DFT results

crystal; symmetry; system; method; remark; result
NaVF4; P21/c; (001) surface, 11.0 Å film; HISS; -; largest spin moment on one atom 1.622 μB
FeCuO3; R-3; neutral vacancy on the O sublattice (V_{O}), relative to the pure elements, supercell of 40 atoms; PBEsol; not the ground state; formation energy 2.43 eV
ordered Hf1.5Zr0.5Ni2Au; Amm2; -; r²SCAN; -; mean distance from Zr to its 6 nearest neighbours 2.645 Å
LaScGa6; P4/mmm; In-on-Ga substitution (In_{Ga}) (next to 8 Ga and 4 La), substitution level 1/24; PET-OMat-S (machine-learned potential); -; substitution energy 0.32 eV
In5AlAs4Sb2; P1; neutral Cu interstitial (Cu_{i}), relative to the pure elements, supercell of 24 atoms; PBEsol; doubtful; formation energy 1.20 eV
RuCoNi2; R-3m; (10-10) surface plane, thickness t = 6.6 Å; optPBE-vdW; doubtful: it includes the strain energy of another functional's geometry; surface energy 2.38 J/m2
Ca2MgO3; Immm; (001) surface plane, thickness t = 9.8 Å; HSE06; -; ionization energy 4.10 eV
HfP2O6Cl2; P-3m1; -; HSE06+D3; doubtful: two programs disagree under rev-vdW-DF2; hole mass (harmonic mean over directions) 3.170 m_e